Within r2SCAN, perovskite YGaO3 [Pnma] (at 300 K) is found to have a cubic forces at classical thermal displacements percent of harmonic of 14, a four phonon percent of heat carrying phonons scattering of 5 and a tunnelling percent of conductivity of 8.